Calculated properties

Task: estimate the B2GP-PLYP-D3(BJ)//ωB97X-D3(BJ) result for the gas-phase dissociative electron attachment e⁻ + MeNH2 → CH3 + NH2⁻ (parent molecule: methylamine) (remark: not checked against measurements).
Answer: thermochemical threshold energy at 0 K 2.81 eV

Task: estimate the ωB97M-V//ωB97X-D3(BJ) result for the H⁻ + SeI⁺ ion-pair channel of gas-phase SeHI under electron impact (remark: not checked against measurements).
Answer: thermochemical threshold energy at 0 K 11.00 eV

Task: estimate the B2GP-PLYP-D3(BJ)//ωB97X-D3(BJ) result for the gas-phase dissociative electron attachment e⁻ + Si(NMe2)(OMe)3 → Si(NMe2)(OMe)2⁻ + OCH3 (remark: not checked against measurements).
Answer: thermochemical threshold energy at 0 K 4.08 eV

Task: estimate the r2SCAN-D4//ωB97X-D3(BJ) result for the gas-phase dissociative electron attachment e⁻ + AlMe3(NCMe) → AlMe2(NCMe)⁻ + CH3 (NCMe: acetonitrile) (remark: not checked against measurements).
Answer: thermochemical threshold energy at 0 K 2.33 eV

Q: What does ωB97M-V//ωB97X-D3(BJ) give for the gas-phase dissociative electron attachment e⁻ + SiMe3Cl → SiMe3⁻ + Cl (remark: not checked against measurements)?
A: The thermochemical threshold energy at 0 K is 4.23 eV.

Task: estimate the r2SCAN-D4//ωB97X-D3(BJ) result for the gas-phase dissociative ionization e⁻ + Hf(NH2)2(NMe2) → Hf(NH2)(NMe2)⁺ + NH2 + 2 e⁻ (remark: not checked against measurements).
Answer: thermochemical threshold energy at 0 K 10.27 eV

Task: estimate the B2GP-PLYP-D3(BJ)//ωB97X-D3(BJ) result for the gas-phase dissociative ionization e⁻ + Ta(NMe2)5 → Ta(NMe2)4⁺ + NMe2 + 2 e⁻ (remark: not checked against measurements).
Answer: thermochemical threshold energy at 0 K 7.19 eV

Q: What does ωB97M-V//ωB97X-D3(BJ) give for the gas-phase dissociative ionization e⁻ + TiCl4(PH3) → TiCl4 + PH3⁺ + 2 e⁻ (remark: not checked against measurements)?
A: The thermochemical threshold energy at 0 K is 9.96 eV.

Task: estimate the ωB97M-V//ωB97X-D3(BJ) result for Cu⁻ formation from gaseous Cu(NH$_3$) by electron attachment with loss of neutral NH$_3$ (remark: not checked against measurements).
Answer: thermochemical threshold energy at 0 K -0.57 eV

Q: What does B2GP-PLYP-D3(BJ)//ωB97X-D3(BJ) give for the gas-phase ion-pair formation e⁻ + GeF(dmamp) → Ge(dmamp)⁺ + F⁻ + e⁻ (dmamp: 1-dimethylamino-2-methyl-2-propoxo) (remark: not checked against measurements)?
A: The thermochemical threshold energy at 0 K is 7.45 eV.

Q: What does r2SCAN-D4//ωB97X-D3(BJ) give for the gas-phase dissociative ionization e⁻ + WOCl4(OMe2) → WOCl4 + Me2O⁺ + 2 e⁻ (remark: not checked against measurements)?
A: The thermochemical threshold energy at 0 K is 10.13 eV.

Q: What does ωB97M-V//ωB97X-D3(BJ) give for the dissociation of an isolated SbH$_2$F molecule into SbH$_2$ and F⁻ upon capture of a free electron (remark: not checked against measurements)?
A: The thermochemical threshold energy at 0 K is 0.96 eV.